Simulation summary

At the r²SCAN+rVV10 level, the band of the antisymmetric deformation of CH3 bonded to C (mixed with the scissor of CH2 bonded to C and N; antisymmetric deformation of CH3 bonded to N; 8 modes per cell) at the reacting site after the step O-H* + Hf(NEtMe)4 → O-Hf(NEtMe)3* + HNEtMe on Q³ α-cristobalite SiO2(101) surface (4.9 SiOH nm⁻²) (cell area 1.6 nm²) (remark: such values missed their lab check in r2SCAN+rVV10; the product may have lower forms) shows an ω_harm (lowest mode of the band) of 1469 1/cm and a harmonic wavenumber of the highest mode in the band of 1495 1/cm. At the r²SCAN+rVV10 level, the band of the bend of SiH bonded to three Si (2 modes per cell) at the reacting site before the step Si-H* + AlMe3 → Si-AlMe2* + CH4 on H-saturated Si(100)-2×1 (two H per dimer, one on each Si) (cell area 1.2 nm²) shows an ω_harm (lowest mode of the band) of 613 1/cm and a harmonic wavenumber of the highest mode in the band of 621 1/cm.